Simulation summary

* TiSb2O5 [C2/c]: r2SCAN+rVV10 G-modulus 28 GPa, Young's modulus 69 GPa